Calculated properties

[DFT-r2SCAN] PtAl2 [Fm-3m], Mo migration by the vacancy mechanism, on Al's site, paired with a vacancy of Al, rich limits set by the pure elements or spontaneous vacancies, ignoring other compounds (remark: this method missed its lab check; diffusion in real samples may be far faster): activation energy of diffusion with equilibrium vacancies (Pt-rich) = 2.33 eV, activation energy of diffusion with equilibrium vacancies (Al-rich) = 3.78 eV
[PBEsol on r2SCAN geometries] MoC [No. 187], Fe diffusion by exchange with a vacancy, C-substitutional, in a pair with V_C, rich limits at Δμi = 0 or zero vacancy formation energy, whichever is reached first, without other compounds (remark: the same calculation in r2SCAN missed its lab check; a lower path may be missing; diffusion in real samples may be far faster): activation energy of diffusion with equilibrium vacancies (Mo-rich) = 3.97 eV, activation energy of diffusion with equilibrium vacancies (C-rich) = 4.42 eV
[PBEsol on r2SCAN geometries] AlSc [No. 221], Cu diffusion by exchange with a vacancy, Sc-substitutional, in a pair with V_Sc, rich limits at Δμi = 0 or zero vacancy formation energy, whichever is reached first, without other compounds (remark: the same calculation in r2SCAN missed its lab check; the whole cell distorts, so it may depend on the cell's size; may not be converged with the cell's size; an upper bound; diffusion in real samples may be far faster): activation energy of diffusion with equilibrium vacancies (Sc-rich) = 2.88 eV, activation energy of diffusion with equilibrium vacancies (Al-rich) = 1.94 eV
[optB86b-vdW on r2SCAN geometries] Ir [No. 225], Ca diffusion by exchange with a vacancy, replacing iridium, with an iridium-site vacancy as its partner (remark: the same calculation in r2SCAN missed its lab check on differences between solutes): activation energy of diffusion with equilibrium vacancies = 3.87 eV, activation energy of diffusion at a fixed vacancy concentration = 2.12 eV
[PBEsol on r2SCAN geometries] RuAl [Pm-3m], Sc migration by the vacancy mechanism, starting from Sc on Ru's site and a vacancy of Ru, whose lowest pair has Sc moved to Al's site, rich limits set by the pure elements or spontaneous vacancies, ignoring other compounds (remark: the same calculation in r2SCAN missed its lab check; an upper bound; diffusion in real samples may be far faster): activation energy of diffusion with equilibrium vacancies (Ru-rich) = 3.90 eV, activation energy of diffusion with equilibrium vacancies (Al-rich) = 2.64 eV
[PBEsol on r2SCAN geometries] RhAl [Pm-3m], W migration by the vacancy mechanism, on Rh's site, paired with a vacancy of Rh, rich limits set by the pure elements or spontaneous vacancies, ignoring other compounds (remark: the same calculation in r2SCAN missed its lab check; diffusion in real samples may be far faster): activation energy of diffusion with equilibrium vacancies (Rh-rich) = 5.64 eV, activation energy of diffusion with equilibrium vacancies (Al-rich) = 3.71 eV
[PBEsol on r2SCAN geometries] CoSi2 [No. 225], Be diffusion by exchange with a vacancy, Si-substitutional, in a pair with V_Si, rich limits at Δμi = 0 or zero vacancy formation energy, whichever is reached first, without other compounds (remark: the same calculation in r2SCAN missed its lab check; an upper bound; diffusion in real samples may be far faster): activation energy of diffusion with equilibrium vacancies (Co-rich) = 3.20 eV, activation energy of diffusion with equilibrium vacancies (Si-rich) = 4.07 eV
[DFT-r2SCAN] V2N [No. 162], K diffusion by exchange with a vacancy, at a V lattice site with a paired V vacancy, rich limits bounded by the pure elements or by spontaneously forming vacancies, no competing compounds included (remark: this method missed its lab check; diffusion in real samples may be far faster): activation energy of diffusion with equilibrium vacancies (V-rich) = 4.44 eV, activation energy of diffusion with equilibrium vacancies (N-rich) = 2.80 eV
[DFT-r2SCAN] WSi2 [No. 139], Sc diffusion by exchange with a vacancy, W-substitutional, in a pair with V_W, rich limits at Δμi = 0 or zero vacancy formation energy, whichever is reached first, without other compounds (remark: this method missed its lab check; may not be converged with the cell's size; an upper bound; diffusion in real samples may be far faster): activation energy of diffusion with equilibrium vacancies (W-rich) = 9.99 eV, activation energy of diffusion with equilibrium vacancies (Si-rich) = 9.05 eV
[RPBE on r2SCAN geometries] TaTiN2 [No. 141], Bi diffusion by exchange with a vacancy, ordered alloy, substitutional on the N site, paired with a N vacancy (remark: the same calculation in r2SCAN missed its lab check; diffusion in real samples may be far faster): activation energy of diffusion with equilibrium vacancies (against N2) = 3.18 eV
[RPBE on r2SCAN geometries] AlTi2C [No. 194], Y diffusion by exchange with a vacancy, replacing aluminum, with an aluminum-site vacancy as its partner (remark: the same calculation in r2SCAN missed its lab check; diffusion in real samples may be far faster): activation energy of diffusion with equilibrium vacancies (against bulk Al) = 3.59 eV
[RPBE on r2SCAN geometries] NbSi2 [No. 180], Zr diffusion by exchange with a vacancy, Nb-substitutional, in a pair with V_Nb, rich limits at Δμi = 0 or zero vacancy formation energy, whichever is reached first, without other compounds (remark: the same calculation in r2SCAN missed its lab check; an upper bound; diffusion in real samples may be far faster): activation energy of diffusion with equilibrium vacancies (Nb-rich) = 8.11 eV, activation energy of diffusion with equilibrium vacancies (Si-rich) = 6.53 eV
[optB86b-vdW on r2SCAN geometries] AlV2C [No. 194], Sb diffusion by exchange with a vacancy, replacing aluminum, with an aluminum-site vacancy as its partner (remark: the same calculation in r2SCAN missed its lab check; diffusion in real samples may be far faster): activation energy of diffusion with equilibrium vacancies (against bulk Al) = 3.19 eV
[PBEsol on r2SCAN geometries] OsAl [Pm-3m], Sn migration by the vacancy mechanism, on Al's site, paired with a vacancy of Al, rich limits set by the pure elements or spontaneous vacancies, ignoring other compounds (remark: the same calculation in r2SCAN missed its lab check; an upper bound; diffusion in real samples may be far faster): activation energy of diffusion with equilibrium vacancies (Os-rich) = 5.93 eV, activation energy of diffusion with equilibrium vacancies (Al-rich) = 6.63 eV
[PBEsol on r2SCAN geometries] Al3Ti [No. 139], Mn diffusion by exchange with a vacancy, from Mn_Al plus V_Al, ground-state pair has Mn moved to the Ti sublattice, rich-limit chemical potentials from the elements or vanishing vacancy formation energy, competing compounds neglected (remark: the same calculation in r2SCAN missed its lab check; a lower, disordered structure isn't counted; an upper bound; diffusion in real samples may be far faster): activation energy of diffusion with equilibrium vacancies (Ti-rich) = 2.75 eV, activation energy of diffusion with equilibrium vacancies (Al-rich) = 3.29 eV
[PBEsol on r2SCAN geometries] Nb4N3 [No. 139], Ir diffusion by exchange with a vacancy, Nb-substitutional, in a pair with V_Nb, rich limits at Δμi = 0 or zero vacancy formation energy, whichever is reached first, without other compounds (remark: the same calculation in r2SCAN missed its lab check; diffusion in real samples may be far faster): activation energy of diffusion with equilibrium vacancies (Nb-rich) = 5.27 eV, activation energy of diffusion with equilibrium vacancies (N-rich) = 3.24 eV